We ran r²SCAN+rVV10 on stannous oxide (space group Pmn21) (remark: without LO-TO splitting) and found that its maximum zone-center phonon frequency (no LO-TO splitting) is 527 cm^-1. When holes in scheelite-type ScVO4 (space group I41/a) is calculated with HSE06+SOC, the Seebeck coefficient (1e+18 cm⁻³ doping, 300 K) is 738 uV/K, the Seebeck coefficient (1e+19 cm⁻³ doping, 300 K) is 540 uV/K, the Seebeck coefficient (1e+20 cm⁻³ doping, 300 K) is 343 uV/K and the Seebeck coefficient (1e+21 cm⁻³ doping, 300 K) is 158 uV/K.